DFT results

Calculations on Fe_Ge in zinc-blende Ge0.5Si0.5 (ordered model, neutral, 1e20 defects/cm³) with HSE06 (partly with r²SCAN force constants) + T-matrix and Boltzmann transport (remark: the same calculation in r2SCAN missed its lab check; from a small supercell, whose images affect the defect strongly; the real, disordered material conducts heat much less well) yield an avg. phonon-defect scattering rate (ΔM only, f = 0.5 THz) of 0.00050 ns⁻¹, an avg. phonon-defect scattering rate (ΔM only, f = 1 THz) of 0.0085 ns⁻¹, an avg. phonon-defect scattering rate (ΔM only, f = 1.5 THz) of 0.048 ns⁻¹, an avg. phonon-defect scattering rate (ΔM only, f = 2 THz) of 0.19 ns⁻¹, an avg. phonon-defect scattering rate (ΔM only, f = 3 THz) of 2.6 ns⁻¹ and an avg. phonon-defect scattering rate (ΔM only, f = 4 THz) of 6.7 ns⁻¹.
With r²SCAN+rVV10//rev-vdW-DF2, we obtain for Al(CH3CH(CH2)CH3)3Cl(ads) on aluminum/cobalt-terminated CoAl(110) (remark: the same calculation in rev-vdW-DF2 missed its lab check; the slab's lower magnetic state isn't used) a ΔE_f [Al(s), CH4(g), HCl(g), H2(g) reference] of 5.62 eV.
Calculations on the reaction Ru(chd)(CO)2* + H2 → RuH(CO)2(chd·H)* on amorphous SiO2 with 4.1 OH per nm², carrying the product of Ru(chd)(CO)3 → Ru(chd)(CO)2* + CO (1.45 nm² cell) with optB88-vdW//r²SCAN+rVV10 (remark: not checked against measurements; one patch of a glass that a learned potential made; the precursor's own reaction is doubtful; the slab has a lower form) yield a surface reaction barrier starting from the adsorbed state of 1.41 eV, a transition-state energy referenced to the reactants at infinite separation of 1.37 eV and a ΔE_r for forming the adsorbed products from the non-interacting reactants of -0.11 eV.
With HSE06 on r²SCAN geometries, we obtain for an O atom (bonded to 1 In, 1 Ga and 1 Zn at 1.84 to 2.09 Å) in amorphous InGaZnO4 cooled from the melt at 270 K/ps (defect-free, quenched sample 5) (remark: such values missed their lab check; a learned potential made the glass) a ¹⁷O quadrupole coupling C_Q (eQV_zz/h) of 4.10 MHz.
Calculations on CCHCH(O)CHCHC/Ru(10-15) with r²SCAN+rVV10//rev-vdW-DF2 (remark: the same calculation in rev-vdW-DF2 missed its lab check) yield a formation energy relative to CH4(g), H2O(g) and H2(g) of 6.10 eV.
Calculations on the reaction O-H* + SiMe3(NC4H8) → O-SiMe3* + pyrrolidine (first ligand exchange) on monoclinic HfO2(-111) with hydroxyl coverages of 2.3 OH/nm² (terminal) and 2.3 OH/nm² (bridging) (1.31 nm² cell) with RPBE//r²SCAN+rVV10 (remark: r2SCAN+rVV10 missed its lab check on barriers; a lower path may exist; the barrier may be largely the molecule's release from another site) yield a barrier height referenced to the adsorbed state of 0.44 eV, an apparent barrier referenced to separated reactants of 1.26 eV, an energy barrier of the reverse surface reaction, from adsorbed products of 1.03 eV and an energetic span of the reaction path, desorption included (largest rise from any state to a later one) of 1.26 eV.
With detailed balance with unit sticking on rev-vdW-DF2, we obtain for Cu(P(CH3)3)Cp adsorbed on Al-terminated θ-CuAl2(001) (remark: this method missed its lab check on binding energies) a log10 of the desorption rate constant in s⁻¹ at 200 °C of -0.3, a log10 of the desorption rate constant in s⁻¹ at 300 °C of 2.9 and a log10 of the desorption rate constant in s⁻¹ at 400 °C of 5.0.
With harmonic transition-state theory on rev-vdW-DF2, we obtain for CH3C(O)CC(CH3)O* → CH3CCC(CH3)O* + O* on the Al-terminated RuAl(100) surface (remark: this method missed its lab check on barriers) a log10 k_f(200 °C) in s⁻¹ of 1.5, a log10 k_f(300 °C) in s⁻¹ of 3.4, a log10 k_f(400 °C) in s⁻¹ of 4.8 and a log10(k_rev/s⁻¹) at 300 °C, per site at unit coverages of 5.6.
Calculations on CF3C2H4SH adsorbed on amorphous Al2O3 film surface with an areal OH density of 7.2/nm² (1.11 nm² cell) with rev-vdW-DF2//r²SCAN+rVV10 (remark: not checked against measurements; one patch of a glass that a learned potential made; the slab has a lower form) yield an E_ads of the molecule (negative = bound) of -0.85 eV.
Calculations on the reaction Ru(tmm)(CO)3 → Ru(tmm)(CO)2* + CO* (Ru(tmm)(CO)3 = tricarbonyl(trimethylenemethane)ruthenium) at a full inhibitor layer of 3-hexyne (bound by hexyne → C6H9* + H*; 2.6 per nm²), less one molecule per cell, on clean C54-TiSi2(001) surface (1.57 nm² cell, gas at 10 Pa) with transition-state theory on optB88-vdW//r²SCAN+rVV10 (remark: not checked against measurements; other bonds change too; the product can fall back, so it assumes a further step that takes 1 s; the slab has a lower form; with estimated vibrations) yield a log10 of the net rate per site in s⁻¹ at 150 °C, for this reaction in the absence of competing ones of 3.2, a log10 of the net rate per site in s⁻¹ at 250 °C, for this reaction in the absence of competing ones of -0.3 and a log10 of the net rate per site in s⁻¹ at 350 °C, for this reaction in the absence of competing ones of -2.7.
With r²SCAN+rVV10, we obtain for the reaction Si-O + HF → Si-F + H-O of one molecule with one Si-O bond in amorphous MgSiO3 (at one 1.62 Å bond picked as typical, with the attacked Si bonded to 4 O, and the leaving O to 1 Si and 2 Mg at angles of 98° and 130° to the bond) (remark: barely checked against measurements; a learned potential made the glass; other bonds change too; probably about 0.2 eV too low, to judge by coupled cluster on molecules; the search is unsure in glasses with a metal; the highest of 2 saddles) an E_TS (vs. free gas + empty glass) of 1.34 eV.
Calculations on the gas-phase reaction SnCl3(OiPr) → SnCl3(OH) + propene with transition-state theory on r²SCAN-D4//PBE0-D3(BJ) (remark: not checked against measurements) yield a log10 of the high-pressure-limit unimolecular rate constant k∞ in s⁻¹ at 200 °C of -9.0, a log10 of the high-pressure-limit unimolecular rate constant k∞ in s⁻¹ at 300 °C of -5.0 and a log10 of the high-pressure-limit unimolecular rate constant k∞ in s⁻¹ at 400 °C of -2.1.
With HSE06-D3(BJ)//r²SCAN+rVV10, we obtain for the reaction O-H* + RuCpEt(CO)2 → O-Ru(C5H5)(CO)2* + C2H6 (RuCpEt(CO)2 = dicarbonyl(cyclopentadienyl)(ethyl)ruthenium) on hydroxylated (-111) surface of monoclinic ZrO2, with 4.5 bridging OH groups per nm² (1.33 nm² cell) (remark: r2SCAN+rVV10 missed its lab check on barriers; the saddle may be that of another motion) a surface reaction barrier starting from the adsorbed state of 1.80 eV and a transition-state energy referenced to the reactants at infinite separation of 0.75 eV.
Calculations on the third intermediate in the aqueous cleavage of the Ta-O bond of TaO(OH)2-OTaO(OH)2 (a cluster model of Ta2O5) by two HF (3 further explicit waters, etchant at 1 mol/L, its parts already together, a path on which the metal first binds the new group; at this point: with the bond whole and a new group other than water on the metal) with ωB97M-V/SMD//B3LYP-D4 yield a Wiberg index of the scissile Ta–O bond to the leaving group of 0.89, an intrinsic atomic orbital partial charge on the central tantalum atom of 2.07 e and a partial charge on the leaving oxygen from intrinsic atomic orbital analysis of -0.79 e.
Calculations on the reaction vtms* → Si(CH3)3* + CH2CH* on Cu(111) (vtms: vinyltrimethylsilane, SiC5H12) with RPBE//rev-vdW-DF2 yield an E_a,app (from the gas-phase reactant) of 1.79 eV.
Calculations on the gas-phase reaction Sc(N(CH3)2)3 → Sc(CH3NCH2)(N(CH3)2) + HN(CH3)2 with ωB97M-V//PBE0-D3(BJ) (remark: this method missed its lab check on main-group barriers; the saddle lies below the separated products) yield a ΔH‡_298 (single step) of 157.2 kJ mol⁻¹.
Calculations on the gas-phase reaction Rh(EtCp)(chd) + NH3 → Rh(NH2)(chd) + EtCpH (chd: 1,3-cyclohexadiene) with ωB97M-V//PBE0-D3(BJ) (remark: not checked against measurements) yield a reaction enthalpy at 298 K of 208.7 kJ mol⁻¹, a reaction Gibbs energy, Δ_rG, at T = 298 K and p = 1 bar of 194 kJ mol⁻¹, a reaction Gibbs energy, Δ_rG, at T = 500 K and p = 1 bar of 183 kJ mol⁻¹ and a reaction Gibbs energy, Δ_rG, at T = 700 K and p = 1 bar of 172 kJ mol⁻¹.
With DD-PBE0, we obtain for an H at an O vacancy site in amorphous Ga Zn oxide with Ga and Zn in the atomic ratio 2:1 (Fermi level at the conduction band minimum, against ½O2 and ½H2) (remark: a learned potential made the glass; not checked against measurements) a site-to-site standard deviation of the formation energy in charge state +1 of 0.48 eV.
Calculations on substitutional N on the O site in amorphous In-Ga-O (In:Ga = 2:1) (at an O site originally bonded to In at 2.14 Å, In at 2.16 Å, In at 2.20 Å, In at 2.38 Å) with DD-PBE0 (remark: a learned potential made the glass; not checked against measurements, and a related check on crystals missed; one site in one model) yield a (+1/-1) thermodynamic transition level below the conduction band edge of 0.96 eV and a (+1/-1) thermodynamic transition level above the valence band edge of 2.28 eV.
With ωB97M-V//ωB97X-D3(BJ), we obtain for the gas-phase dissociation GaMe3(SMe2)⁺ → GaMe2(SMe2) + CH3⁺ (remark: not checked against measurements) an energy change on dissociation at 0 K of 5.27 eV.
With r²SCAN+rVV10//rev-vdW-DF2, we obtain for conversion of the ring species cyclo[CH2CH2CH2CH2CH2CH2CH2CH]* to cyclo[CH2CH2CH2CH2CH2CH2CHCH]* with release of H* onto Ir(211) (remark: not checked against measurements) a surface reaction energy ΔE, each adsorbate in its own cell of -0.97 eV.
With HSE06, we obtain for substitutional F at the O site in a-InGaZnO with In:Ga:Zn = 1:3:6 (at an O site originally bonded to Ga at 1.82 Å, Ga at 1.83 Å, Zn at 1.98 Å, Fermi level at the conduction band minimum, against ½F2 and ½O2) (remark: a learned potential made the glass; not checked against measurements; one site in one model) an E_form, charge state +1 of 0.07 eV.
Calculations on the reaction [C4H9S]* + MoO2Cl2 → Cl* + [C4H9S]MoO2Cl at a full inhibitor layer of butanethiol (bound by BuSH + OH* → C4H9S* + H2O; 4.1 per nm²) on amorphous WO3 with 4.1 OH/nm² (model of the native oxide on W) (1.46 nm² cell, gas at 10 Pa) with transition-state theory on optB88-vdW//r²SCAN+rVV10 (remark: not checked against measurements; from a constrained structure, not a true saddle; one patch of a glass that a learned potential made; with estimated vibrations) yield an Arrhenius parameter E_a for the rate constant from the adsorbed state at 400 °C of 1.64 eV, a log10 of the surface reaction rate constant relative to the adsorbed state, k in s⁻¹, T = 400 °C of 1.0, a base-10 logarithm of the reverse rate coefficient in s⁻¹ at 400 °C of 3.1 and a log10 of the reactive sticking coefficient at 400 °C of -10.6.
With HSE06 on r²SCAN+rVV10 geometries, we obtain for polar orthorhombic (Pca21) ZrO2 with Y on 6.25% of the cation sites, Ti on 3.12% of the cation sites and compensating vacancies on 1.56% of the O sites (stress-free, one quasi-random Zr29Y2TiO63 cell) (remark: not checked against measurements) a theoretical E_gap (counting any defect levels) of 4.38 eV.